Computed values

We ran r2SCAN on Sc2S2Te [Immm] and found that its hole mass (harmonic mean over directions) is 0.293 m_e.

We ran PBEsol on Ge3PO4F3 [P1] and found that its shear modulus (Hill average) is 7.52 GPa, its Young's modulus (Hill average) is 18.09 GPa, its Poisson's ratio (Hill average) is 0.203, its longitudinal speed of sound in a polycrystal is 2.450 km/s and its transverse speed of sound in a polycrystal is 1.497 km/s.

When Ti2Zn2C [R-3m] is calculated with MACE-MPA-0 (machine-learned potential), the elastic constant C44 is 26.03 GPa, the Poisson's ratio (Hill average) is 0.325, the longitudinal speed of sound in a polycrystal is 5.424 km/s, the transverse speed of sound in a polycrystal is 2.759 km/s and the elastic Debye temperature is 378.2 K.

We ran PET-OMAD-S (machine-learned potential) on magnesium germanium nitride (MgGeN2) [I-42d] and found that its energy of formation is -0.69 eV per atom.

We ran HSE06 on Ba2Zn2AsSbF2 [P4mm] and found that its calculated smallest direct gap is 0.558 eV.

We ran PBEsol on YGeNO2 [Imma] (remark: without LO-TO splitting) and found that its top optical phonon is 766 cm⁻¹.

We ran PBEsol on K2Mg3SnP4 [C222] and found that its bulk modulus is 25 GPa.

We ran PBEsol on In2WO6 [P-31m] and found that its calculated band gap is 2.58 eV.

When CoAl2Si [P63/mmc] is calculated with PBEsol, the density of states within about 0.2 eV of the Fermi level is 0.418 states/eV per atom.

We ran HISS+SOC on L10 VRh and found that its calculated band gap is 0.00 eV.

We ran r2SCAN on Ag2GeO3 [Cc] and found that its energy of formation is -0.93 eV per atom.

When CoPtBr6 [R-3] is calculated with r2SCAN, the volume is 25.2 Å³ per atom.

We ran PBEsol on Cr8Al3C [P422] and found that its bulk modulus is 199 GPa.

We ran HSE06 on ZrNbMo2N4 [Pmm2] and found that its calculated band gap is 0.00 eV.

We ran PBEsol+DMFT on Ti2CuAl3 [P2/m] and found that its calculated band gap is 0.00 eV.

We ran PET-OMat-S (machine-learned potential) on HfPtPdZn [I-4m2] and found that its bulk modulus is 165 GPa.

When Y4SiSeS2 [P2/m] is calculated with PET-OMat-S (machine-learned potential), the lowest optical phonon at the zone centre (negative if imaginary) is 95.78 cm⁻¹.

We ran PBEsol on Cd3ZnSTe3 [R3m] (biaxially strained by +3% in the (11-20) plane, cell otherwise fixed) (remark: without LO-TO splitting) and found that its top optical phonon is 245 cm⁻¹.

When YScAs2 [R-3m] is calculated with HSE06, the calculated band gap is 0.00 eV.

When Ru2Rh [C2/c] is calculated with PET-OMat-S (machine-learned potential), the volume is 13.8 Å³ per atom.

We ran HSE06 on BaAu2O4 [I41/a] and found that its calculated band gap is 3.10 eV.

When AgTaWMo [Pmmm] is calculated with r2SCAN, the volume is 16.5 Å³ per atom.

When MoVP [P-62m] is calculated with vdW-DF (remark: doubtful: it includes the strain energy of another functional's geometry), the energy of formation is -0.40 eV per atom.

When Cs2CaI3Cl [Immm] is calculated with HSE06+BSE, the binding energy of the lowest direct exciton is 1.052 eV, the energy of the lowest bright exciton is 4.079 eV and the refractive index at 589 nm with excitons is 1.947.